Calculated properties

Si(111):H (1 H per top Si), etch step (*Si)GeHCl2 → *SiH + GeCl2(g) (GeCl2 leaving), computational cell spanning 1.15 nm² in the surface plane; transition-state theory on HSE06-D3(BJ)//r2SCAN+rVV10 with a CCSD(T) cluster correction (remark: r2SCAN+rVV10 missed its lab check on barriers); common logarithm of the barrier-crossing rate coefficient in s⁻¹ at 25 °C: -15.8; common logarithm of the barrier-crossing rate coefficient in s⁻¹ at 250 °C: -3.6; common logarithm of the barrier-crossing rate coefficient in s⁻¹ at 600 °C: 3.0
amorphous SiO2 with an OH coverage of 4.1 nm⁻², etch step (*O)3Si(OH) + H2O(g) + H2O(g) → (*O)2Si(OH)2 + *OH + H2O(g) (H2O breaking the Si-O back bond, with a second H2O as the proton's relay), initial Si site coordination: 4 O at 1.59/1.61/1.64/1.65 Å, A_cell = 1.45 nm²; transition-state theory on ωB97M-V//r2SCAN+rVV10 with a CCSD(T) cluster correction (remark: r2SCAN+rVV10 missed its lab check on barriers; a higher saddle may lie on the way; one patch of a glass that a learned potential made; one site of one small amorphous model; the surface is metastable, as it has a lower form); log10 k_ads→TS (s⁻¹) at 25 °C, adsorbed state as reactant: -12.2; log10 k_ads→TS (s⁻¹) at 250 °C, adsorbed state as reactant: -2.2; log10 k_ads→TS (s⁻¹) at 600 °C, adsorbed state as reactant: 3.1